Within PBEsol on HSE06 geometries, a vacancy of In in InGaZnO4 (P2/m) (Ga and Zn ordered in rows, charge -2, spin 1/2, on the In site with 6 O at a mean 2.19 Å, about Cs symmetry, nucleus: In with 6 O at 2.11 to 2.29 Å, 3.97 Å from the atom with the most spin, mean of 2 alike) is found to have a quadrupole coupling eQVzz/h of ¹¹⁵In of -136 MHz and a net spin on the atom (in its Voronoi cell) of 0.000 electrons.
The reaction OH* + Hacac → acac* + H2O (Hacac = acetylacetone (enol)) on amorphous TiO$_{2}$ with 4.1 OH/nm² (supercell area 1.46 nm², p$_{gas}$ = 10 Pa) was studied in transition-state theory on optB88-vdW//r2SCAN+rVV10 (remark: not checked against measurements; one patch of a glass that a learned potential made; with estimated vibrations), where its Arrhenius activation energy of desorption of the gaseous product (250 °C) equals 1.04 eV and its log10 of the rate constant of desorption of the gaseous product in s⁻¹ (250 °C) equals 6.3.
Si-O bond breaking by NH$_{2}$O⁻(aq) in SiO$_{2}$ modeled as a SiF$_{3}$-OSi(OH)$_{3}$ cluster (3 additional explicit water molecules, 1 M etchant, associative mechanism) was studied in LC-ωPBE-D3(BJ)/SMD//B3LYP-D4 (remark: this method missed its lab check), where its Gibbs energy of the reactant complex relative to the separated reactants (25 °C) equals -37.3 kJ/mol, its Gibbs energy of the first transition state relative to the separated reactants (Si-O forms and H transfer, 25 °C) equals -25.8 kJ/mol, its Gibbs energy of the first intermediate relative to the separated reactants (adduct, 25 °C) equals -79.2 kJ/mol, its Gibbs energy of the second intermediate relative to the separated reactants (adduct, 25 °C) equals -64.0 kJ/mol, its Gibbs energy of the third intermediate relative to the separated reactants (adduct, 25 °C) equals -96.2 kJ/mol and its Gibbs energy of the fourth transition state relative to the separated reactants (Si-O breaks and H transfer, 25 °C) equals -40.8 kJ/mol.
Within DFT (r2SCAN), As on O's site in MgO (Fm-3m) (charge -1) is found to have a displacement of As from the lattice site of 0.00 Å.
Within DFT (PBEsol), a 6-atom Sb cluster on monolayer h-BN (unreacted with the surface) (remark: the same calculation in r2SCAN+rVV10 missed its lab check) is found to have an energy of the heaped or upright form less the flat-lying form of -2.32 eV.
wurtzite Al0.67Sc0.33N with La on 16.7% of the cation sites (stress-free, one quasi-random Al24Sc16La8N48 cell, single domain) was studied in DFT (PBEsol) (remark: not checked against measurements), where its elastic constant C11 equals 197 GPa, its elastic constant C12 equals 124 GPa, its elastic constant C13 equals 113 GPa, its elastic constant C33 equals 179 GPa and its elastic constant C44 equals 68 GPa.
SiH$_{2}$Br* → SiHBr* + H* on Mo(321) was studied in rev-vdW-DF2 (remark: not checked against measurements), where its reaction energy (each species adsorbed separately) equals -0.74 eV.
Within r2SCAN-D4//ωB97X-D3(BJ), the gas-phase dissociative ionization e⁻ + ZrF3(NMe2) → ZrF2(NMe2)⁺ + F + 2 e⁻ (remark: not checked against measurements) is found to have a thermochemical threshold energy at 0 K of 13.27 eV.
the gas-phase reaction CrO2Me2 → CrO2Me + Me was studied in ωB97M(2)//PBE0-D3(BJ), where its bond dissociation enthalpy at 298 K equals 270.4 kJ/mol.
Within rev-vdW-DF2 + harmonic transition-state theory, outward hopping of atomic C at the W(110) facet (C coverage 1.8 nm⁻², lowest-energy subsurface site (depth ≤ 2.15 Å) → lowest-energy adsorption site) is found to have a log10 of the rate constant in s⁻¹ (200 °C) of 2.6, a log10 of the rate constant in s⁻¹ (300 °C) of 4.4 and a log10 of the rate constant in s⁻¹ (400 °C) of 5.7.
cation-codoped polar orthorhombic ZrO$_{2}$ containing Al (12.5% of cation sites) and Nb (12.5% of cation sites) (fully relaxed, single Zr$_{24}$Al$_{4}$Nb$_{4}$O$_{64}$ SQS) was studied in DFT (PBEsol), where its mean static permittivity (at fixed strain) equals 28.3, its static permittivity along the long axis a (at fixed strain) equals 21.3, its static permittivity along b (at fixed strain) equals 31.0 and its static permittivity along the polar axis c (at fixed strain) equals 32.7.
Within unimolecular rate theory on ωB97M-V//PBE0-D3(BJ), gaseous SiCl3CH2CHCH2 (10 Pa in 100 Pa of N2) (remark: this method missed its lab check on main-group rates; faster routes may be missing) is found to have a log10 of an upper bound on the total one-step unimolecular decomposition rate in s⁻¹ (100 °C) of -27.1, a log10 of an upper bound on the total one-step unimolecular decomposition rate in s⁻¹ (200 °C) of -17.4, a log10 of an upper bound on the total one-step unimolecular decomposition rate in s⁻¹ (300 °C) of -11.0, a log10 of an upper bound on the total one-step unimolecular decomposition rate in s⁻¹ (400 °C) of -6.6 and a temperature at which an upper bound on the total one-step unimolecular decomposition rate reaches 0.01 s⁻¹ of 545 °C.